DFT results

FeK₂O₆Ti (P4mm), Va_Fe⁰ defect, 40-atom supercell / HSE06 / electronic density of states near the Fermi level (within about 0.4 eV): 0.077 states/eV per atom / spin polarization near EF: 76.79 % / net spin magnetisation per cell: 4 μB / maximum atom-resolved spin moment: 2.808 μB
Ba₄MgSn (P4/mmm) / N12 / electronic density of states near the Fermi level (within about 0.4 eV): 1.032 states/eV per atom
Ni₉Sb₂Ta (P4/mmm), Nb_Ta defect, 1 in every 4 substituted / PBEsol / electronic density of states near the Fermi level (within about 0.4 eV): 0.672 states/eV per atom
La8RuIrPt2 (P2/m), neutral La vacancy (next to 1 Ir and 2 Pt), 24-atom cell / PBEsol / electronic density of states near the Fermi level (within about 0.4 eV): 0.935 states/eV per atom